We ran HSEsol on Ga₂N₄SnZn [Pm, No. 6] and found that its calculated E_g is 1.44 eV.